First-principles data

Formula, Symmetry, Theory, Calculated band gap [eV]
Bi(IO3)(SO4), P21/c, r2SCAN+rVV10, 3.39